Calculated properties

Calculations on the (100) AgFrS surface (Cmcm) (10.7 Å thick film) with GGA-PBEsol yield a conduction band minimum below the vacuum level of 2.6 eV.

With HSE03, we obtain for the (100) CdBa2B2O6 surface (C2/m) (4.2 Å thick film) a conduction band minimum below the vacuum level of 1.4 eV.

Calculations on the (010) GaCuSTe surface (Cc) (12.0 Å thick film) with GGA-PBEsol yield a conduction band minimum below the vacuum level of 4.0 eV.

With r²SCAN, we obtain for the (11-20) PbMgS2 surface (R-3m) (5.8 Å thick film) a conduction band minimum below the vacuum level of 3.8 eV.

With TASK, we obtain for the (11-20) InScS2 surface (R-3m) (7.4 Å thick film) a conduction band minimum below the vacuum level of 2.9 eV.

With LAK, we obtain for an ultrathin sheet of ordered TlOCl0.5Br0.5 (Pmm2) (2-layer) (remark: doubtful) a conduction band minimum below the vacuum level of 6.7 eV.

Calculations on a neutral tellurium-site vacancy in a sheet of SiBiTe3 (30-atom simulation cell) with GGA-PBEsol (remark: doubtful) yield a conduction band minimum below the vacuum level of 4.3 eV.

With r²SCAN+SOC, we obtain for the (11-20) IrKS2 surface (R3m) (12.9 Å thick film) a conduction band minimum below the vacuum level of 2.8 eV.

With r²SCAN, we obtain for the (010) ordered Zr0.75Ti0.25O2 surface (Cmmm) (10.2 Å thick film) a conduction band minimum below the vacuum level of 5.0 eV.

Calculations on the (110) AuScCaTe3 surface (P21/m) (10.9 Å thick film) with HSE yield a conduction band minimum below the vacuum level of 3.5 eV.

Calculations on the (11-20) surface of LuBiO3 (R3c) (11.8 Å film) with HISS yield a conduction band minimum below the vacuum level of 2.7 eV.

Calculations on the (010) Al2TaTiC4 surface (C2/m) (6.2 Å thick film) with LDA yield a conduction band minimum below the vacuum level of 5.2 eV.